First-principles data

According to r2SCAN, tetragonal Ca2PdH4 (I4/mmm) has a lowest optical phonon at the zone centre (negative if imaginary) of 118.8 cm⁻¹.

According to PET-OMat-S (machine-learned potential), Y6InGa2P3 (C2/m) has a shear modulus (Hill average) of 38.35 GPa, a Young's modulus (Hill average) of 95.34 GPa, a highest zone-centre vibration of the computed cell of 310.2 cm⁻¹, an energy of mixing from Y2InP and Y2GaP in the R-3m structure of 9.885 meV/atom, a Poisson's ratio (Hill average) of 0.243 and a longitudinal speed of sound in a polycrystal of 4.819 km/s.